Calculated properties

harmonic transition-state theory on optB88-vdW//rev-vdW-DF2 gives the dissociation of adsorbed HCOOH into adsorbed CHOH and O on CO-precovered Ru(0001) (5.9 CO per nm²) (cell cross-section 1.02 nm^2) (remark: the same calculation in rev-vdW-DF2 missed its lab check on clean surfaces' barriers) a decadic logarithm of the forward rate coefficient in s⁻¹ at 200 °C of 3.3, a decadic logarithm of the forward rate coefficient in s⁻¹ at 300 °C of 4.9 and a decadic logarithm of the forward rate coefficient in s⁻¹ at 400 °C of 6.0.

harmonic transition-state theory on rev-vdW-DF2 predicts that the Br-transfer step from adsorbed MoO2Br to the Mo(110) surface, MoO2Br* → MoO2* + Br* (remark: this method missed its lab check on barriers; an earlier saddle may be higher) has a decadic logarithm of the forward rate coefficient in s⁻¹ at 200 °C of 9.2, a decadic logarithm of the forward rate coefficient in s⁻¹ at 300 °C of 9.8, a decadic logarithm of the forward rate coefficient in s⁻¹ at 400 °C of 10.2 and a log₁₀(k_−1/s⁻¹), reverse step, per site with θ = 1 for each reacting adsorbate, T = 300 °C of 5.3.